DFT results

At the DFT (r2SCAN) level, tetragonal calcium titanium trioxide (I4/mcm, tetragonal) shows a directional harmonic mean hole mass ⟨1/m$_{h}$*⟩⁻¹ of 1.962 m_0.
According to SCAN, Cs2PtC2 (P-3m1) (+1.5% uniaxial strain along [0001]) (remark: doubtful) has a directional harmonic mean hole mass ⟨1/m$_{h}$*⟩⁻¹ of 0.401 m_0.
At the PBE+D3 level, ordered In$_{0.5}$Al$_{0.5}$N (Cm, monoclinic) shows a directional harmonic mean hole mass ⟨1/m$_{h}$*⟩⁻¹ of 0.476 m_0.
According to DFT (PBE), ordered In0.25Ga0.25Al0.5Sb (Pmm2, No. 25) (1 GPa) has a directional harmonic mean hole mass ⟨1/m$_{h}$*⟩⁻¹ of 0.075 m_0.
At the DFT (LDA) level, ZrTiO4 (P21/m) (at 6 GPa) (remark: doubtful: the cell's symmetry or starting geometry may have kept it from a lower structure) shows a directional harmonic mean hole mass ⟨1/m$_{h}$*⟩⁻¹ of 1.931 m_0.
According to DFT (LDA), ordered In$_{0.5}$Ga$_{0.5}$Se (R3m, rhombohedral) (remark: doubtful: the gap is so narrow that the bands may be inverted) has a directional harmonic mean hole mass ⟨1/m$_{h}$*⟩⁻¹ of 0.087 m_0.
According to rSCAN, Be$_{3}$MgO$_{4}$ (Pm, monoclinic) (remark: doubtful) has a directional harmonic mean hole mass ⟨1/m$_{h}$*⟩⁻¹ of 1.774 m_0.
At the PBE+D3(BJ) level, ordered Sn$_{0.5}$Si$_{0.5}$O$_{2}$ (I4$_{1}$md, tetragonal) (+1% uniaxial strain along [001], other dimensions held) shows a directional harmonic mean hole mass ⟨1/m$_{h}$*⟩⁻¹ of 1.460 m_0.
At the DFT (PBEsol) level, ZrSi$_{2}$O$_{6}$ (C222, orthorhombic) (at 6 GPa) (remark: doubtful) shows a directional harmonic mean hole mass ⟨1/m$_{h}$*⟩⁻¹ of 1.781 m_0.
At the DFT (PBE) level, ordered Hf$_{0.75}$Zr$_{0.25}$Se$_{2}$ (I$\bar{4}$2m, tetragonal) shows a directional harmonic mean hole mass ⟨1/m$_{h}$*⟩⁻¹ of 0.290 m_0.
At the PBE+D3(BJ) level, WMo3S8 (P-6m2) (-0.5% biaxial strain in the (0001) plane) shows a directional harmonic mean hole mass ⟨1/m$_{h}$*⟩⁻¹ of 0.747 m_0, an E$_{strained}$ − E$_{unstrained}$ of 0.919 meV/atom and an average in-plane stress (tensile positive) of -1.472 GPa.
According to DFT (PBEsol), YScGaN$_{3}$ (P3m1, trigonal) (-1% uniaxial strain along [11-20]) has a directional harmonic mean hole mass ⟨1/m$_{h}$*⟩⁻¹ of 0.641 m_0, an E$_{strained}$ − E$_{unstrained}$ of 0.729 meV/atom and an axial stress under uniaxial loading (tensile positive) of -2.050 GPa.
According to DFT (LDA), HgZn5Se6 (Pm) (+1% biaxial strain in the (001) plane) has a directional harmonic mean hole mass ⟨1/m$_{h}$*⟩⁻¹ of 0.157 m_0, an E$_{strained}$ − E$_{unstrained}$ of 1.801 meV/atom and an average in-plane stress (tensile positive) of 1.246 GPa.
At the DFT (PBEsol) level, Mg4SnSiO8 (P3m1) (+1% uniaxial strain along [0001]) shows a directional harmonic mean hole mass ⟨1/m$_{h}$*⟩⁻¹ of 3.502 m_0, an E$_{strained}$ − E$_{unstrained}$ of 0.872 meV/atom and an axial stress under uniaxial loading (tensile positive) of 2.707 GPa.
According to PBE+D3(BJ), ordered Ge$_{0.5}$Si$_{0.5}$O$_{2}$ (C2, monoclinic) (remark: doubtful) has a directional harmonic mean hole mass ⟨1/m$_{h}$*⟩⁻¹ of 3.455 m_0.
At the DFT (PBEsol) level, CsYCdSe$_{3}$ (Cmcm, orthorhombic) (+1.2% shear strain between [010] and [001]) shows a directional harmonic mean hole mass ⟨1/m$_{h}$*⟩⁻¹ of 0.445 m_0, an E$_{strained}$ − E$_{unstrained}$ of 0.098 meV/atom and a shear stress τ of 0.089 GPa.